Relaxed structures from a DFT study of the reaction N-H* + Si3H8 → N-SiH2(SiH3)* + SiH4 (first ligand exchange) on β-Si3N4(0001) with 6.0 NH2 and 6.0 NH per nm²

They can include metastable forms, forms that only their symmetry keeps from distorting, and reference structures, such as a clean host or a free molecule. Many lattices were held, and may come from another functional. Learned potentials proposed many of the starting structures, and made any amorphous part.

A slab (53 H, 69 N and 48 Si atoms), relaxed in r2SCAN+rVV10 with the first 60 atoms held:
170
Lattice="13.1581 0 0 -6.5791 11.3953 0 0 0 27.5" pbc="T T F"
H 10.907 0.976 6
H 6.859 1.361 6
H 1.971 1.461 6
H 4.328 4.775 6
H 0.28 5.159 6
H 8.55 5.26 6
H -2.251 8.573 6
H 6.859 8.958 6
H 1.971 9.058 6
H 4.546 1.866 6.36
H -0.657 2.727 6.36
H 9.269 3.005 6.359
H -2.033 5.664 6.36
H 5.922 6.525 6.36
H 2.689 6.803 6.359
H 4.546 9.463 6.36
H -0.657 10.323 6.36
H -3.89 10.602 6.359
N 8.772 0 7.197
Si 10.487 0.212 7.197
Si 7.731 1.379 7.197
Si 1.52 2.207 7.197
N -0.203 2.392 7.197
N 4.609 2.426 7.197
N 8.752 2.779 7.197
N 2.193 3.798 7.197
Si 3.908 4.011 7.197
Si 1.152 5.177 7.197
Si 8.099 6.006 7.197
N -1.97 6.225 7.197
N 6.376 6.191 7.197
N 2.173 6.577 7.197
N -4.386 7.597 7.197
Si -2.672 7.809 7.197
Si 7.731 8.975 7.197
Si 1.52 9.804 7.197
N -0.203 9.989 7.197
N 4.609 10.023 7.197
N -4.406 10.375 7.197
N 4.386 0 8.649
N 10.985 1.02 8.649
N 1.97 1.372 8.649
N 6.783 1.406 8.649
Si 5.059 1.591 8.649
Si -1.152 2.42 8.649
Si 9.251 3.586 8.649
N -2.193 3.799 8.649
N 4.406 4.818 8.649
N 0.203 5.205 8.649
N 8.549 5.171 8.649
Si -1.52 5.389 8.649
Si 5.427 6.218 8.649
Si 2.672 7.384 8.649
N 4.386 7.597 8.649
N -2.173 8.617 8.649
N 1.97 8.969 8.649
N 6.782 9.003 8.649
Si 5.059 9.188 8.649
Si -1.152 10.017 8.649
Si -3.908 11.183 8.649
N 8.773 -0.001 10.132
Si 10.494 0.2 10.103
Si 7.74 1.391 10.101
Si 1.504 2.208 10.101
N -0.22 2.391 10.094
N 4.618 2.414 10.091
N 8.761 2.793 10.094
N 2.193 3.799 10.131
Si 3.914 3.999 10.101
Si 1.159 5.189 10.102
Si 8.085 6.006 10.102
N -1.962 6.211 10.094
N 6.359 6.191 10.096
N 2.182 6.591 10.096
N -4.387 7.597 10.131
Si -2.665 7.796 10.101
Si 7.737 8.987 10.102
Si 1.506 9.804 10.101
N -0.217 9.987 10.091
N 4.618 10.008 10.096
N -4.401 10.389 10.091
Si 5.077 1.582 11.547
Si -1.167 10.005 11.548
Si -3.909 11.202 11.548
N 4.386 -0.001 11.629
N 10.991 0.999 11.558
N 1.948 1.375 11.554
N 6.796 1.422 11.554
Si -1.164 2.407 11.557
Si 9.246 3.603 11.556
N -2.193 3.798 11.646
N 4.413 4.798 11.558
N 0.217 5.219 11.556
N 8.53 5.176 11.556
Si -1.503 5.385 11.556
Si 5.417 6.205 11.56
Si 2.667 7.4 11.559
N -2.166 8.597 11.554
N 1.949 8.973 11.559
N 6.796 9.02 11.56
Si 5.075 9.184 11.56
N 4.386 7.596 11.654
N -0.16 2.419 12.939
N 4.553 2.434 12.926
N 8.755 2.726 12.937
N -2.015 6.25 12.937
N 6.423 6.222 12.943
N 2.177 6.519 12.941
N -0.167 10.03 12.929
N 4.556 10.045 12.942
N -4.386 10.324 12.929
Si 10.473 0.226 13.022
Si 7.722 1.368 13.019
Si 1.533 2.205 13.018
Si 3.895 4.006 13.011
Si 1.144 5.157 13.02
Si 8.121 6.01 13.021
Si -2.677 7.823 13.019
Si 7.738 8.969 13.014
Si 1.524 9.815 13.013
N 8.768 0.003 13.18
N 2.191 3.794 13.178
N -4.382 7.6 13.18
H 4.133 1.8 13.608
H 9.512 2.679 13.62
H -0.496 3.102 13.619
H -2.435 5.617 13.619
H 2.929 6.48 13.629
H 6.084 6.898 13.628
H 4.147 9.415 13.632
H -3.627 10.278 13.61
H -0.507 10.709 13.611
N 10.914 1.126 14.428
N 6.719 1.303 14.425
N 2.098 1.375 14.425
N 4.37 4.86 14.435
N 0.143 5.087 14.425
N 8.688 5.177 14.421
N -2.237 8.723 14.427
N 6.76 8.947 14.439
N 2.036 8.977 14.436
H 6.043 2.044 14.548
H 5.363 5.035 14.525
H 1.69 8.031 14.538
H 6.101 9.711 14.538
H 1.793 0.42 14.556
H 11.893 1.344 14.556
H 8.375 4.226 14.562
H -0.527 5.833 14.559
H -1.257 8.934 14.559
H 4.39 7.554 14.951
H 10.489 0.8 15.286
H 7.214 1.102 15.284
H 2.025 1.909 15.281
H 3.998 4.448 15.283
H 0.634 4.871 15.282
H 8.64 5.712 15.278
H -2.666 8.397 15.283
H 7.3 8.82 15.286
H 1.893 9.507 15.287
Si 4.43 7.604 16.418
H 6.374 5.091 16.771
H 1.265 7.187 16.859
H 7.578 7.164 16.938
H 4.492 9.021 16.882
H 2.509 5.145 17.041
Si 6.296 6.487 17.279
Si 2.538 6.6 17.356
H 6.212 6.424 18.763
H 2.559 6.732 18.836

A slab (53 H, 69 N and 48 Si atoms), relaxed in r2SCAN+rVV10 with the first 60 atoms held:
170
Lattice="13.1581 0 0 -6.5791 11.3953 0 0 0 27.5" pbc="T T F"
H 10.907 0.976 6
H 6.859 1.361 6
H 1.971 1.461 6
H 4.328 4.775 6
H 0.28 5.159 6
H 8.55 5.26 6
H -2.251 8.573 6
H 6.859 8.958 6
H 1.971 9.058 6
H 4.546 1.866 6.36
H -0.657 2.727 6.36
H 9.268 3.005 6.359
H -2.033 5.664 6.36
H 5.922 6.525 6.36
H 2.69 6.803 6.359
H 4.546 9.463 6.36
H -0.657 10.323 6.36
H -3.89 10.602 6.359
N 8.772 0 7.197
Si 10.487 0.212 7.197
Si 7.731 1.378 7.197
Si 1.52 2.207 7.197
N -0.203 2.392 7.197
N 4.609 2.426 7.197
N 8.752 2.779 7.197
N 2.193 3.798 7.197
Si 3.908 4.011 7.197
Si 1.152 5.177 7.197
Si 8.099 6.006 7.197
N -1.97 6.225 7.197
N 6.376 6.19 7.197
N 2.173 6.577 7.197
N -4.386 7.597 7.197
Si -2.672 7.809 7.197
Si 7.731 8.975 7.197
Si 1.52 9.804 7.197
N -0.203 9.989 7.197
N 4.609 10.023 7.197
N -4.406 10.375 7.197
N 4.386 0 8.649
N 10.985 1.02 8.649
N 1.97 1.372 8.649
N 6.782 1.406 8.649
Si 5.059 1.591 8.649
Si -1.152 2.42 8.649
Si 9.251 3.586 8.649
N -2.193 3.798 8.649
N 4.406 4.818 8.649
N 0.203 5.205 8.649
N 8.549 5.171 8.649
Si -1.52 5.39 8.649
Si 5.427 6.218 8.649
Si 2.672 7.384 8.649
N 4.386 7.597 8.649
N -2.173 8.617 8.649
N 1.97 8.969 8.649
N 6.782 9.003 8.649
Si 5.059 9.188 8.649
Si -1.152 10.017 8.649
Si -3.908 11.183 8.649
N 8.773 -0.001 10.132
Si 10.494 0.2 10.103
Si 7.74 1.391 10.101
Si 1.504 2.208 10.101
N -0.22 2.392 10.095
N 4.617 2.414 10.092
N 8.761 2.793 10.095
N 2.193 3.799 10.131
Si 3.914 3.999 10.101
Si 1.159 5.189 10.102
Si 8.084 6.007 10.102
N -1.962 6.211 10.095
N 6.359 6.191 10.096
N 2.182 6.591 10.096
N -4.387 7.597 10.132
Si -2.665 7.796 10.101
Si 7.737 8.988 10.102
Si 1.506 9.804 10.101
N -0.218 9.988 10.092
N 4.618 10.009 10.096
N -4.401 10.389 10.092
Si 5.077 1.583 11.548
Si -1.166 10.005 11.549
Si -3.909 11.201 11.549
N 4.386 0 11.632
N 10.992 1 11.558
N 1.948 1.375 11.554
N 6.796 1.423 11.554
Si -1.164 2.408 11.557
Si 9.246 3.604 11.557
N -2.193 3.799 11.647
N 4.413 4.798 11.558
N 0.217 5.22 11.557
N 8.529 5.176 11.557
Si -1.503 5.385 11.556
Si 5.416 6.205 11.559
Si 2.667 7.4 11.559
N -2.166 8.597 11.554
N 1.95 8.973 11.558
N 6.796 9.02 11.559
Si 5.075 9.184 11.559
N 4.386 7.596 11.653
N -0.16 2.42 12.939
N 4.553 2.436 12.929
N 8.754 2.727 12.938
N -2.016 6.249 12.938
N 6.422 6.223 12.942
N 2.178 6.521 12.942
N -0.166 10.029 12.93
N 4.557 10.046 12.941
N -4.388 10.324 12.93
Si 10.474 0.226 13.022
Si 7.722 1.367 13.018
Si 1.534 2.206 13.018
Si 3.896 4.01 13.012
Si 1.145 5.158 13.021
Si 8.119 6.011 13.021
Si -2.677 7.823 13.019
Si 7.736 8.968 13.015
Si 1.526 9.814 13.013
N 8.769 0.003 13.179
N 2.192 3.795 13.179
N -4.383 7.6 13.18
H 4.129 1.802 13.608
H 9.512 2.68 13.621
H -0.495 3.105 13.619
H -2.438 5.617 13.619
H 2.932 6.479 13.628
H 6.083 6.9 13.626
H 4.142 9.414 13.628
H -3.628 10.276 13.611
H -0.504 10.71 13.611
N 10.915 1.125 14.429
N 6.718 1.298 14.422
N 2.098 1.373 14.423
N 4.366 4.872 14.435
N 0.144 5.086 14.426
N 8.681 5.179 14.425
N -2.236 8.724 14.426
N 6.754 8.939 14.436
N 2.046 8.98 14.433
H 6.041 2.039 14.545
H 5.358 5.051 14.527
H 1.705 8.033 14.542
H 6.088 9.694 14.538
H 1.793 0.417 14.551
H 11.894 1.343 14.556
H 8.369 4.227 14.562
H -0.528 5.83 14.56
H -1.255 8.934 14.554
H 4.391 7.579 15.058
H 10.491 0.798 15.288
H 7.212 1.101 15.282
H 2.024 1.905 15.281
H 3.991 4.469 15.285
H 0.637 4.872 15.283
H 8.625 5.714 15.282
H -2.658 8.391 15.283
H 7.282 8.796 15.288
H 1.915 9.513 15.284
Si 4.395 7.586 16.528
H 6.33 5.074 16.885
H 1.227 7.185 16.908
H 2.437 5.115 17.02
H 7.54 7.145 17.021
H 4.426 8.993 17.023
Si 6.263 6.472 17.387
Si 2.483 6.555 17.395
H 6.194 6.421 18.87
H 2.488 6.625 18.88

A slab (49 H, 69 N and 47 Si atoms), relaxed in r2SCAN+rVV10 with the first 60 atoms held:
165
Lattice="13.1581 0 0 -6.5791 11.3953 0 0 0 27.5" pbc="T T F"
H 10.907 0.976 6
H 6.859 1.361 6
H 1.971 1.461 6
H 4.328 4.775 6
H 0.28 5.159 6
H 8.55 5.26 6
H -2.251 8.573 6
H 6.859 8.958 6
H 1.971 9.058 6
H 4.546 1.866 6.36
H -0.657 2.727 6.36
H 9.269 3.005 6.359
H -2.033 5.664 6.36
H 5.922 6.525 6.36
H 2.689 6.803 6.359
H 4.546 9.463 6.36
H -0.657 10.323 6.36
H -3.89 10.602 6.359
N 8.772 0 7.197
Si 10.487 0.212 7.197
Si 7.731 1.379 7.197
Si 1.52 2.207 7.197
N -0.203 2.392 7.197
N 4.609 2.426 7.197
N 8.752 2.779 7.197
N 2.193 3.798 7.197
Si 3.908 4.011 7.197
Si 1.152 5.177 7.197
Si 8.099 6.006 7.197
N -1.97 6.225 7.197
N 6.376 6.191 7.197
N 2.173 6.577 7.197
N -4.386 7.597 7.197
Si -2.672 7.809 7.197
Si 7.731 8.975 7.197
Si 1.52 9.804 7.197
N -0.203 9.989 7.197
N 4.609 10.023 7.197
N -4.406 10.375 7.197
N 4.386 0 8.649
N 10.985 1.02 8.649
N 1.97 1.372 8.649
N 6.783 1.406 8.649
Si 5.059 1.591 8.649
Si -1.152 2.42 8.649
Si 9.251 3.586 8.649
N -2.193 3.799 8.649
N 4.406 4.818 8.649
N 0.203 5.205 8.649
N 8.549 5.171 8.649
Si -1.52 5.389 8.649
Si 5.427 6.218 8.649
Si 2.672 7.384 8.649
N 4.386 7.597 8.649
N -2.173 8.617 8.649
N 1.97 8.969 8.649
N 6.782 9.003 8.649
Si 5.059 9.188 8.649
Si -1.152 10.017 8.649
Si -3.908 11.183 8.649
Si 10.493 0.2 10.102
Si 7.738 1.39 10.102
Si 1.505 2.208 10.102
N -0.219 2.392 10.094
N 4.617 2.413 10.094
N 8.761 2.791 10.094
N 2.193 3.799 10.131
Si 3.914 3.998 10.101
Si 1.159 5.189 10.102
Si 8.087 6.007 10.101
N -1.961 6.212 10.094
N 6.362 6.19 10.093
N 2.183 6.589 10.093
N -4.385 7.598 10.131
Si -2.664 7.797 10.102
Si 7.739 8.988 10.102
Si 1.505 9.804 10.101
N -0.219 9.989 10.093
N 4.617 10.01 10.095
N -4.4 10.39 10.094
N 2.193 11.394 10.132
N 4.382 0.002 11.642
N 10.992 1.001 11.556
N 1.95 1.376 11.556
N 6.795 1.422 11.555
Si 5.075 1.587 11.555
Si -1.163 2.408 11.557
Si 9.247 3.602 11.555
N -2.192 3.799 11.646
N 4.413 4.8 11.554
N 0.217 5.224 11.558
N 8.533 5.175 11.554
Si -1.505 5.386 11.556
Si 5.421 6.204 11.555
Si 2.673 7.399 11.55
N 4.39 7.597 11.647
N -2.167 8.6 11.555
N 1.947 8.968 11.557
N 6.796 9.018 11.556
Si 5.078 9.185 11.555
Si -1.168 10.009 11.552
Si -3.915 11.199 11.556
N -0.156 2.425 12.937
N 4.566 2.449 12.94
N 8.753 2.726 12.936
N 6.425 6.217 12.937
N -2.017 6.252 12.937
N 2.201 6.511 12.94
N -0.163 10.033 12.931
N 4.557 10.05 12.937
N -4.405 10.322 12.939
Si 10.475 0.231 13.021
Si 7.721 1.368 13.021
Si 1.537 2.209 13.02
Si 3.902 4.019 13.015
Si 1.147 5.158 13.018
Si 8.12 6.007 13.019
Si -2.679 7.826 13.02
Si 7.724 8.96 13.02
Si 1.528 9.82 13.009
N 8.77 0.003 13.176
N 2.197 3.798 13.178
N -4.385 7.598 13.181
H 4.143 1.816 13.62
H 9.511 2.679 13.62
H -0.497 3.099 13.623
H -2.439 5.618 13.618
H 3 6.386 13.569
H 6.089 6.901 13.617
H 4.172 9.413 13.631
H -3.644 10.274 13.619
H -0.503 10.713 13.613
H 1.886 7.921 14.221
N 10.912 1.135 14.422
N 6.729 1.288 14.43
N 2.103 1.378 14.423
N 4.335 4.936 14.415
N 0.152 5.108 14.427
N 8.686 5.173 14.421
N -2.237 8.729 14.423
N 2.003 8.923 14.407
N 6.717 8.883 14.423
H -0.525 5.851 14.54
H 1.797 0.424 14.556
H 11.891 1.345 14.561
H 6.057 2.029 14.581
H 8.376 4.221 14.559
H 5.314 5.149 14.552
H -1.257 8.941 14.558
H 6.058 9.634 14.576
H 10.469 0.828 15.277
H 7.22 1.047 15.282
H 2.044 1.91 15.282
H 3.898 4.627 15.274
H 0.655 4.935 15.288
H 8.647 5.707 15.279
H -2.666 8.414 15.283
H 7.199 8.636 15.278
Si 1.977 9.377 16.056
H 2.527 10.752 16.221
H 0.614 9.42 16.673
H 4.713 7.931 16.795
H 2.813 6.491 17.108
Si 3.306 7.886 17.272
H 3.295 8.202 18.726

A slab (49 H, 69 N and 47 Si atoms), relaxed in r2SCAN+rVV10 with the first 60 atoms held:
165
Lattice="13.1581 0 0 -6.5791 11.3953 0 0 0 27.5" pbc="T T F"
H 10.907 0.976 6
H 6.859 1.361 6
H 1.971 1.461 6
H 4.328 4.775 6
H 0.28 5.159 6
H 8.55 5.26 6
H -2.251 8.573 6
H 6.859 8.958 6
H 1.971 9.058 6
H 4.546 1.866 6.36
H -0.657 2.727 6.36
H 9.269 3.005 6.359
H -2.033 5.664 6.36
H 5.922 6.525 6.36
H 2.689 6.803 6.359
H 4.546 9.463 6.36
H -0.657 10.323 6.36
H -3.89 10.602 6.359
N 8.772 0 7.197
Si 10.487 0.212 7.197
Si 7.731 1.379 7.197
Si 1.52 2.207 7.197
N -0.203 2.392 7.197
N 4.609 2.426 7.197
N 8.752 2.779 7.197
N 2.193 3.798 7.197
Si 3.908 4.011 7.197
Si 1.152 5.177 7.197
Si 8.099 6.006 7.197
N -1.97 6.225 7.197
N 6.376 6.191 7.197
N 2.173 6.577 7.197
N -4.386 7.597 7.197
Si -2.672 7.809 7.197
Si 7.731 8.975 7.197
Si 1.52 9.804 7.197
N -0.203 9.989 7.197
N 4.609 10.023 7.197
N -4.406 10.375 7.197
N 4.386 0 8.649
N 10.985 1.02 8.649
N 1.97 1.372 8.649
N 6.783 1.406 8.649
Si 5.059 1.591 8.649
Si -1.152 2.42 8.649
Si 9.251 3.586 8.649
N -2.193 3.799 8.649
N 4.406 4.818 8.649
N 0.203 5.205 8.649
N 8.549 5.171 8.649
Si -1.52 5.389 8.649
Si 5.427 6.218 8.649
Si 2.672 7.384 8.649
N 4.386 7.597 8.649
N -2.173 8.617 8.649
N 1.97 8.969 8.649
N 6.782 9.003 8.649
Si 5.059 9.188 8.649
Si -1.152 10.017 8.649
Si -3.908 11.183 8.649
Si 10.493 0.2 10.102
Si 7.738 1.39 10.102
Si 1.505 2.208 10.102
N -0.219 2.392 10.095
N 4.617 2.413 10.094
N 8.761 2.791 10.094
N 2.193 3.799 10.131
Si 3.914 3.998 10.101
Si 1.159 5.189 10.101
Si 8.086 6.007 10.101
N -1.961 6.212 10.094
N 6.361 6.19 10.093
N 2.182 6.59 10.094
N -4.385 7.597 10.13
Si -2.664 7.797 10.102
Si 7.739 8.987 10.101
Si 1.505 9.803 10.102
N -0.219 9.989 10.094
N 4.617 10.01 10.094
N -4.399 10.39 10.094
N 2.193 11.393 10.132
N 4.383 0.002 11.643
N 10.991 1.002 11.556
N 1.95 1.377 11.556
N 6.794 1.423 11.554
Si 5.076 1.587 11.555
Si -1.163 2.408 11.557
Si 9.246 3.602 11.556
N -2.192 3.798 11.647
N 4.413 4.8 11.555
N 0.216 5.223 11.557
N 8.532 5.175 11.554
Si -1.505 5.386 11.556
Si 5.42 6.205 11.555
Si 2.672 7.398 11.552
N 4.389 7.596 11.647
N -2.167 8.6 11.555
N 1.946 8.967 11.559
N 6.796 9.018 11.554
Si 5.077 9.184 11.553
Si -1.167 10.008 11.553
Si -3.914 11.2 11.555
N -0.158 2.42 12.939
N 4.566 2.45 12.939
N 8.752 2.728 12.937
N 6.424 6.219 12.937
N -2.017 6.252 12.937
N 2.197 6.512 12.942
N -0.163 10.031 12.933
N 4.558 10.051 12.933
N -4.405 10.323 12.938
Si 10.474 0.23 13.02
Si 7.72 1.368 13.02
Si 1.536 2.208 13.02
Si 3.901 4.019 13.015
Si 1.145 5.157 13.018
Si 8.119 6.007 13.018
Si -2.68 7.826 13.02
Si 7.725 8.96 13.017
Si 1.528 9.82 13.013
N 8.77 0.004 13.171
N 2.195 3.797 13.178
N -4.385 7.598 13.179
H 4.146 1.816 13.621
H 9.507 2.682 13.623
H -0.499 3.095 13.625
H -2.437 5.619 13.62
H 2.997 6.385 13.57
H 6.089 6.905 13.615
H 4.178 9.414 13.631
H -3.645 10.275 13.619
H -0.504 10.711 13.614
H 1.901 7.927 14.239
N 10.908 1.123 14.43
N 6.727 1.287 14.428
N 2.103 1.378 14.424
N 4.333 4.939 14.413
N 0.146 5.1 14.423
N 8.681 5.177 14.424
N -2.24 8.728 14.424
N 2.008 8.932 14.416
N 6.718 8.887 14.42
H 5.311 5.157 14.549
H -0.526 5.846 14.545
H 1.794 0.425 14.561
H 11.887 1.33 14.577
H 6.06 2.029 14.585
H 8.37 4.225 14.562
H -1.26 8.934 14.563
H 6.072 9.649 14.574
H 10.456 0.812 15.281
H 7.214 1.03 15.277
H 2.046 1.913 15.281
H 3.891 4.647 15.274
H 0.645 4.911 15.283
H 8.624 5.713 15.28
H -2.674 8.412 15.282
H 7.201 8.641 15.274
Si 1.997 9.396 16.063
H 2.187 10.869 16.175
H 0.709 9.099 16.765
H 3.803 6.898 16.897
H 5.046 8.95 16.876
Si 3.735 8.345 17.232
H 3.559 8.471 18.704

A slab (49 H, 69 N and 47 Si atoms), relaxed in r2SCAN+rVV10 with the first 60 atoms held:
165
Lattice="13.1581 0 0 -6.5791 11.3953 0 0 0 27.5" pbc="T T F"
H 10.907 0.976 6
H 6.859 1.361 6
H 1.971 1.461 6
H 4.328 4.775 6
H 0.28 5.159 6
H 8.55 5.26 6
H -2.251 8.573 6
H 6.859 8.958 6
H 1.971 9.058 6
H 4.546 1.866 6.36
H -0.657 2.727 6.36
H 9.268 3.005 6.359
H -2.033 5.664 6.36
H 5.922 6.525 6.36
H 2.69 6.803 6.359
H 4.546 9.463 6.36
H -0.657 10.323 6.36
H -3.89 10.602 6.359
N 8.772 0 7.197
Si 10.487 0.212 7.197
Si 7.731 1.378 7.197
Si 1.52 2.207 7.197
N -0.203 2.392 7.197
N 4.609 2.426 7.197
N 8.752 2.779 7.197
N 2.193 3.798 7.197
Si 3.908 4.011 7.197
Si 1.152 5.177 7.197
Si 8.099 6.006 7.197
N -1.97 6.225 7.197
N 6.376 6.19 7.197
N 2.173 6.577 7.197
N -4.386 7.597 7.197
Si -2.672 7.809 7.197
Si 7.731 8.975 7.197
Si 1.52 9.804 7.197
N -0.203 9.989 7.197
N 4.609 10.023 7.197
N -4.406 10.375 7.197
N 4.386 0 8.649
N 10.985 1.02 8.649
N 1.97 1.372 8.649
N 6.782 1.406 8.649
Si 5.059 1.591 8.649
Si -1.152 2.42 8.649
Si 9.251 3.586 8.649
N -2.193 3.798 8.649
N 4.406 4.818 8.649
N 0.203 5.205 8.649
N 8.549 5.171 8.649
Si -1.52 5.39 8.649
Si 5.427 6.218 8.649
Si 2.672 7.384 8.649
N 4.386 7.597 8.649
N -2.173 8.617 8.649
N 1.97 8.969 8.649
N 6.782 9.003 8.649
Si 5.059 9.188 8.649
Si -1.152 10.017 8.649
Si -3.908 11.183 8.649
Si 10.493 0.201 10.102
Si 7.738 1.39 10.103
Si 1.505 2.208 10.102
N -0.22 2.391 10.095
N 4.618 2.413 10.095
N 8.761 2.791 10.094
N 2.193 3.798 10.131
Si 3.914 3.998 10.101
Si 1.159 5.189 10.102
Si 8.086 6.007 10.102
N -1.961 6.212 10.094
N 6.361 6.19 10.094
N 2.182 6.59 10.094
N -4.386 7.597 10.132
Si -2.665 7.798 10.102
Si 7.739 8.987 10.101
Si 1.504 9.804 10.1
N -0.22 9.989 10.093
N 4.617 10.01 10.095
N -4.4 10.39 10.094
N 2.193 11.394 10.135
N 4.383 0.002 11.644
N 10.99 1.002 11.557
N 1.95 1.377 11.556
N 6.797 1.42 11.558
Si 5.078 1.587 11.557
Si -1.164 2.409 11.557
Si 9.246 3.601 11.556
N -2.193 3.799 11.647
N 4.412 4.801 11.555
N 0.216 5.223 11.557
N 8.532 5.175 11.555
Si -1.505 5.386 11.556
Si 5.419 6.205 11.555
Si 2.671 7.399 11.552
N 4.389 7.597 11.648
N -2.168 8.601 11.556
N 1.948 8.969 11.555
N 6.796 9.017 11.556
Si 5.078 9.185 11.553
Si -1.167 10.008 11.553
Si -3.914 11.2 11.556
N -0.156 2.425 12.937
N 4.566 2.452 12.938
N 8.754 2.725 12.937
N 6.424 6.219 12.936
N -2.017 6.252 12.937
N 2.195 6.512 12.939
N -0.161 10.031 12.93
N 4.561 10.053 12.933
N -4.405 10.323 12.938
Si 10.478 0.232 13.024
Si 7.721 1.367 13.026
Si 1.537 2.209 13.019
Si 3.9 4.021 13.016
Si 1.145 5.157 13.018
Si 8.119 6.007 13.019
Si -2.68 7.826 13.02
Si 7.725 8.961 13.019
Si 1.529 9.816 13.01
N 8.773 0 13.194
N 2.195 3.798 13.179
N -4.385 7.598 13.182
H 4.15 1.818 13.623
H 9.51 2.681 13.623
H -0.497 3.102 13.621
H -2.434 5.619 13.621
H 2.988 6.398 13.576
H 6.085 6.899 13.618
H 4.202 9.413 13.637
H -3.645 10.276 13.62
H -0.502 10.707 13.615
H 1.853 7.919 14.263
N 10.919 1.138 14.423
N 6.722 1.293 14.428
N 2.1 1.379 14.425
N 4.335 4.937 14.416
N 0.149 5.102 14.427
N 8.68 5.175 14.424
N -2.236 8.728 14.424
N 1.991 8.921 14.41
N 6.72 8.891 14.426
H 1.792 0.425 14.559
H 11.9 1.348 14.55
H 6.059 2.038 14.586
H 8.37 4.223 14.564
H 5.314 5.143 14.558
H -0.521 5.849 14.556
H -1.254 8.932 14.56
H 6.082 9.66 14.584
H 10.495 0.813 15.283
H 7.19 1.008 15.278
H 2.041 1.913 15.282
H 3.887 4.641 15.274
H 0.645 4.9 15.285
H 8.633 5.711 15.281
H -2.667 8.409 15.282
H 7.215 8.65 15.275
Si 2.295 9.443 16.007
H 3.689 9.951 16.204
H 1.413 10.569 16.434
H 2.742 6.451 16.977
H 0.511 7.215 17.416
Si 1.943 7.622 17.431
H 2.324 7.922 18.836

A slab (49 H, 69 N and 47 Si atoms), relaxed in r2SCAN+rVV10 with the first 60 atoms held:
165
Lattice="13.1581 0 0 -6.5791 11.3953 0 0 0 27.5" pbc="T T F"
H 10.907 0.976 6
H 6.859 1.361 6
H 1.971 1.461 6
H 4.328 4.775 6
H 0.28 5.159 6
H 8.55 5.26 6
H -2.251 8.573 6
H 6.859 8.958 6
H 1.971 9.058 6
H 4.546 1.866 6.36
H -0.657 2.727 6.36
H 9.269 3.005 6.359
H -2.033 5.664 6.36
H 5.922 6.525 6.36
H 2.689 6.803 6.359
H 4.546 9.463 6.36
H -0.657 10.323 6.36
H -3.89 10.602 6.359
N 8.772 0 7.197
Si 10.487 0.212 7.197
Si 7.731 1.379 7.197
Si 1.52 2.207 7.197
N -0.203 2.392 7.197
N 4.609 2.426 7.197
N 8.752 2.779 7.197
N 2.193 3.798 7.197
Si 3.908 4.011 7.197
Si 1.152 5.177 7.197
Si 8.099 6.006 7.197
N -1.97 6.225 7.197
N 6.376 6.191 7.197
N 2.173 6.577 7.197
N -4.386 7.597 7.197
Si -2.672 7.809 7.197
Si 7.731 8.975 7.197
Si 1.52 9.804 7.197
N -0.203 9.989 7.197
N 4.609 10.023 7.197
N -4.406 10.375 7.197
N 4.386 0 8.649
N 10.985 1.02 8.649
N 1.97 1.372 8.649
N 6.783 1.406 8.649
Si 5.059 1.591 8.649
Si -1.152 2.42 8.649
Si 9.251 3.586 8.649
N -2.193 3.799 8.649
N 4.406 4.818 8.649
N 0.203 5.205 8.649
N 8.549 5.171 8.649
Si -1.52 5.389 8.649
Si 5.427 6.218 8.649
Si 2.672 7.384 8.649
N 4.386 7.597 8.649
N -2.173 8.617 8.649
N 1.97 8.969 8.649
N 6.782 9.003 8.649
Si 5.059 9.188 8.649
Si -1.152 10.017 8.649
Si -3.908 11.183 8.649
Si 10.493 0.2 10.102
Si 7.738 1.39 10.103
Si 1.505 2.207 10.101
N -0.22 2.391 10.094
N 4.618 2.413 10.094
N 8.761 2.791 10.093
N 2.193 3.799 10.131
Si 3.914 3.998 10.1
Si 1.159 5.189 10.101
Si 8.087 6.007 10.101
N -1.962 6.212 10.094
N 6.362 6.191 10.093
N 2.183 6.589 10.092
N -4.385 7.598 10.132
Si -2.664 7.798 10.102
Si 7.738 8.988 10.102
Si 1.505 9.803 10.102
N -0.219 9.989 10.093
N 4.617 10.009 10.095
N -4.4 10.39 10.093
N 2.192 11.393 10.137
Si 2.675 7.398 11.549
N 4.383 0.002 11.641
N 10.989 0.999 11.556
N 1.951 1.376 11.555
N 6.796 1.422 11.557
Si 5.077 1.586 11.554
Si -1.164 2.407 11.556
Si 9.246 3.602 11.555
N -2.193 3.798 11.646
N 4.414 4.8 11.554
N 0.217 5.225 11.556
N 8.532 5.175 11.554
Si -1.505 5.386 11.556
Si 5.421 6.205 11.554
N 4.39 7.597 11.646
N -2.165 8.6 11.556
N 1.947 8.967 11.56
N 6.795 9.019 11.556
Si 5.076 9.186 11.557
Si -1.166 10.009 11.553
Si -3.913 11.199 11.555
N -0.153 2.427 12.932
N 4.564 2.448 12.937
N 8.754 2.726 12.936
N 6.424 6.221 12.936
N -2.019 6.251 12.936
N 2.206 6.505 12.936
N -0.162 10.042 12.932
N 4.554 10.051 12.938
N -4.403 10.323 12.937
Si 10.474 0.232 13.024
Si 7.72 1.369 13.025
Si 1.538 2.208 13.018
Si 3.902 4.018 13.014
Si 1.147 5.155 13.016
Si 8.119 6.008 13.018
Si -2.68 7.826 13.02
Si 7.725 8.961 13.019
Si 1.528 9.815 13.016
N 8.769 0.002 13.199
N 2.197 3.797 13.178
N -4.386 7.598 13.179
H 4.143 1.815 13.619
H 9.516 2.678 13.614
H -0.497 3.099 13.62
H -2.438 5.618 13.619
H 3.007 6.377 13.563
H 6.087 6.906 13.615
H 4.183 9.417 13.644
H -3.642 10.271 13.616
H -0.5 10.729 13.608
H 1.905 7.893 14.163
N 10.923 1.15 14.407
N 6.72 1.3 14.427
N 2.101 1.377 14.422
N 4.339 4.934 14.414
N 0.147 5.105 14.421
N 8.68 5.175 14.423
N -2.243 8.732 14.421
N 1.986 8.891 14.4
N 6.721 8.891 14.425
H 1.798 0.42 14.549
H 5.319 5.146 14.544
H -0.524 5.853 14.538
H 11.901 1.354 14.555
H 6.051 2.043 14.576
H 8.373 4.221 14.559
H -1.269 8.969 14.553
H 6.077 9.656 14.579
H 10.446 0.932 15.27
H 7.188 1.033 15.284
H 2.03 1.905 15.282
H 3.908 4.619 15.274
H 0.647 4.926 15.283
H 8.626 5.709 15.281
H -2.667 8.417 15.284
H 7.217 8.659 15.276
Si 1.642 9.208 16.047
H 0.372 9.975 16.251
H 1.469 7.902 16.742
H 4.671 10.053 16.747
H 9.703 0.45 17.158
Si 3.301 10.367 17.236
H 3.23 10.008 18.679
